Simulation summary

WC gives V2Mo3 in R-3m an electronic density of states near the Fermi level (within about 0.2 eV) of 0.617 states/eV per atom.
rev-vdW-DF2 gives TiCoSi in P-62m (uniaxial strain ∥ [11-20]: +2.4%, transverse dimensions constant) an electronic density of states near the Fermi level (within about 0.2 eV) of 0.760 states/eV per atom.
r2SCAN+SOC predicts that LaAu2Zn2 in I4/mmm (uniaxial strain ∥ [001]: +1.5%) has an electronic density of states near the Fermi level (within about 0.2 eV) of 0.561 states/eV per atom.
LAK gives ZrCo2Si2 in I4/mmm an electronic density of states near the Fermi level (within about 0.2 eV) of 0.394 states/eV per atom.
r2SCAN+SOC predicts that Ir2RhPt in Pmm2 has an electronic density of states near the Fermi level (within about 0.2 eV) of 1.042 states/eV per atom and an average vF of 4.297 10⁵ m/s.
r²SCAN gives BaPdCuGa in R3m ((0001)-plane biaxial strain: -3%) an electronic density of states near the Fermi level (within about 0.2 eV) of 0.578 states/eV per atom, an average vF of 5.526 10⁵ m/s and an average in-plane stress (tensile positive) of -4.327 GPa.
r²SCAN predicts that Ge2C in Imm2 has an electronic density of states near the Fermi level (within about 0.2 eV) of 0.033 states/eV per atom.
HISS predicts that Fe2CoPtNi2 in P4mm ((110)-plane biaxial strain: -0.8%) (remark: doubtful: it relaxed to a cell whose proportions differ from the given one's by over 8%) has an electronic density of states near the Fermi level (within about 0.2 eV) of 0.264 states/eV per atom, a spin polarization near the Fermi level of -18.78 %, a maximum site-projected spin moment of 3.443 μB, an energy relative to the unstrained structure of -37.37 meV per atom and an average in-plane stress (tensile positive) of 0.826 GPa.
LDA gives Sc3WRu4 in P4/mmm an electronic density of states near the Fermi level (within about 0.2 eV) of 0.446 states/eV per atom.
PBEsol gives InSi2 in R-3m (on the lattice of InGa2) an electronic density of states near the Fermi level (within about 0.2 eV) of 0.486 states/eV per atom, an average vF of 7.970 10⁵ m/s, a free-carrier plasma energy averaged over all directions of 6.822 eV, an ωp (basal plane) of 6.274 eV, a c-axis Drude plasma frequency of 7.803 eV and an orientation-averaged ρλ product of 10.55 10⁻¹⁶ Ω m².
AM05 gives Pb5C4Ge in I-4m2 an electronic density of states near the Fermi level (within about 0.2 eV) of 0.132 states/eV per atom.
PBEsol predicts that Sn5GeSi3C in Cm ((001)-plane biaxial strain: -1.5%) has an electronic density of states near the Fermi level (within about 0.2 eV) of 0.068 states/eV per atom, an energy relative to the unstrained structure of 4.014 meV per atom and an average in-plane stress (tensile positive) of -1.752 GPa.